Within r2SCAN meta-GGA, Al7La3Rh4 [C2/m, #12] is found to have a real part of the dielectric function at 633 nm of -6.2 and an imaginary permittivity ε″ at 633 nm of 22.

As2SnTe4 [Cmcm, #63] was studied in r²SCAN+rVV10, where its real part of the dielectric function at 633 nm equals -10 and its imaginary permittivity ε″ at 633 nm equals 41.

Bi2SbZr3 [Cmcm, #63] was studied in r²SCAN+rVV10, where its real part of the dielectric function at 633 nm equals 6.9 and its imaginary permittivity ε″ at 633 nm equals 21.

Within r2SCAN meta-GGA, NiIrPt6 [I4/mmm] is found to have a real part of the dielectric function at 633 nm of -22 and an imaginary permittivity ε″ at 633 nm of 27.

Within r2SCAN meta-GGA, NY3Zn [Pnma, #62] is found to have a real part of the dielectric function at 633 nm of 4.1 and an imaginary permittivity ε″ at 633 nm of 14.

Within r2SCAN meta-GGA, Hf2NZn [P63/mmc, #194] is found to have a real part of the dielectric function at 633 nm of 1.5 and an imaginary permittivity ε″ at 633 nm of 21.

Ag2B3Ir4 [Amm2, #38] was studied in r2SCAN meta-GGA, where its real part of the dielectric function at 633 nm equals 1.5 and its imaginary permittivity ε″ at 633 nm equals 15.

Within r2SCAN meta-GGA, C4HfNb5 [C2/m, #12] is found to have a real part of the dielectric function at 633 nm of 3.7 and an imaginary permittivity ε″ at 633 nm of 21.

Au12Ba2Pt5 [R-3m, #166] was studied in r2SCAN meta-GGA, where its real part of the dielectric function at 633 nm equals -2.0 and its imaginary permittivity ε″ at 633 nm equals 18.

Within r2SCAN meta-GGA, AgIn2La8 [Immm, #71] is found to have a real part of the dielectric function at 633 nm of -9.0 and an imaginary permittivity ε″ at 633 nm of 23.

Within r2SCAN meta-GGA, Sr2Pd5Si4 [Cmce] is found to have a real part of the dielectric function at 633 nm of -1.8 and an imaginary permittivity ε″ at 633 nm of 13.

Within r2SCAN meta-GGA, Ru5Ti4W [P4/mmm, #123] is found to have a real part of the dielectric function at 633 nm of 19 and an imaginary permittivity ε″ at 633 nm of 33.

BiKZn [P63/mmc, #194] was studied in r²SCAN+rVV10, where its real part of the dielectric function at 633 nm equals 15 and its imaginary permittivity ε″ at 633 nm equals 4.3.

Within r²SCAN+rVV10, GaKSnTe3 [Cmcm, #63] is found to have a real part of the dielectric function at 633 nm of 14 and an imaginary permittivity ε″ at 633 nm of 5.5.

Au2Mg2ScZn2 [R-3m, #166] was studied in r2SCAN meta-GGA, where its real part of the dielectric function at 633 nm equals -7.0 and its imaginary permittivity ε″ at 633 nm equals 13.

AlRuSc4 [F-43m, #216] was studied in r2SCAN meta-GGA, where its real part of the dielectric function at 633 nm equals 2.5 and its imaginary permittivity ε″ at 633 nm equals 23.